With r2SCAN+rVV10, we obtain for an SnS-type monolayer of SnSe (at +1% biaxial strain, relaxed from a polar start) (remark: not checked against measurements) a minimum Sn–Se distance for 5-fold coordinated Sn of 2.69 Å and a maximum Sn-Se distance for Sn with 5 neighbors of 3.41 Å.